Computed values

MACE-MPA-0 (machine-learned potential) gives Rb<sub>10</sub>CuAuO<sub>4</sub>Te<sub>2</sub> (I4/mmm) a shear modulus (Hill average) of 9.98 GPa, a Young's modulus (Hill average) of 25.73 GPa, a highest zone-centre vibration of the computed cell of 620.4 cm⁻¹, an energy of mixing from Rb5CuO2Te and Rb5AuO2Te in the P4/mmm structure of 0.029 meV/atom, a Poisson's ratio (Hill average) of 0.290 and a longitudinal speed of sound in a polycrystal of 2.941 km/s.
r2SCAN meta-GGA gives a SrSc<sub>2</sub>In<sub>3</sub>(101) slab (P4/mmm) (6.9 Å thick) a work function of 3.46 eV.